bare (111)-oriented platinum surface, surface Pt atom (bonded to 9 Pt, and to F of the adsorbate; 0.1 Å above the adsorbate-free surface's top heavy atom) beside the adsorbed product of the step WF6 → WF5* + F*, coverage 0.94 per nm² / r2SCAN ΔSCF on r2SCAN+rVV10 geometries (remark: its lab check passed, but had no case like this; the program warned about the relaxation's electronic state; the product may have lower forms) / BE(Pt 4f7/2) relative to the Fermi edge with single-line experimental calibration: 71.53 eV / Pt 4f7/2 relative binding energy (substrate line set to zero): 0.47 eV / Pt 4f7/2 core-level shift excluding final-state screening, relative to the same line of the substrate: 0.37 eV / relaxation contribution to the Pt 4f7/2 chemical shift with respect to the substrate peak: 0.10 eV